Calculations on Y3Ni4Ge4 in Immm, No. 71 with r²SCAN yield a formation energy per atom of -0.75 eV/atom. Calculations on Na2Mg2BiAs in P4mm, No. 99 with r2SCAN+rVV10 yield a formation energy per atom of -0.63 eV/atom. Calculations on C13H10N2O3 in P-1, No. 2 with r2SCAN+rVV10 yield a formation energy per atom of -0.12 eV/atom. With r2SCAN+rVV10, we obtain for C12H18N2Zn in P-1, No. 2 a formation energy per atom of -0.08 eV/atom. Calculations on Y2AgCuO4 in P-6m2, No. 187 with r²SCAN yield a formation energy per atom of -2.54 eV/atom. Calculations on Sc2RhIrGa4 in Amm2, No. 38 with r²SCAN yield a formation energy per atom of -0.80 eV/atom. Calculations on CaIrIn4 in Pmma with r²SCAN yield a formation energy per atom of -0.47 eV/atom. With r²SCAN, we obtain for Ba14Rh3Ag6 in P3m1, No. 156 a formation energy per atom of -0.20 eV/atom. With r²SCAN, we obtain for KReO4 (potassium perrhenate) in I41/a, No. 88 a formation energy per atom of -2.05 eV/atom. As measured, it has a formation enthalpy of -1104 kJ/mol, or -1.907 eV/atom (298.15 K). Calculations on TlLuSiS4 in P212121 with r²SCAN yield a formation energy per atom of -1.31 eV/atom. With r²SCAN, we obtain for Ti3MoAl in Cmcm, No. 63 a formation energy per atom of -0.27 eV/atom. With r²SCAN, we obtain for C14 HoOs2 a formation energy per atom of -0.39 eV/atom.